{"formula": "SrNb2O5", "sg": "I-4m2", "xc": "r²SCAN", "net magnetization [μB/atom]": 0.00}
{"formula": "titanium(III) phosphide", "sg": "F-43m", "xc": "r²SCAN", "calculated E_gap [eV]": 0.00}
{"formula": "La2AlSe5", "sg": "C2/m", "xc": "r²SCAN+rVV10", "density ρ [g/cm3]": 5.36, "signed distance to the hull of all other phases (positive above) [meV/atom]": 19, "energy of cohesion [eV/atom]": 5.02}
{"formula": "Mn2Sc2S5", "sg": "R3m", "xc": "r²SCAN+rVV10", "atomic volume [Å3/atom]": 21.1}